Calculated properties

At the r2SCAN+rVV10 level, the band of the scissor of CH2 bonded to two C (mixed with the antisymmetric deformation of CH3 bonded to C; one mode per cell) at the reacting site before the step O-H* + O-Si(nPr)Cl2* → (O)2Si(nPr)Cl* + HCl (earlier: Si(nPr)Cl3 binds at O-H and loses Cl as HCl) on a-SiO2 with 4.1 surface OH sites per nm² (cell covering 1.5 square nanometres) (remark: one small patch, and a learned potential made the glass) shows a contribution of the assigned motion to the band of 55 %.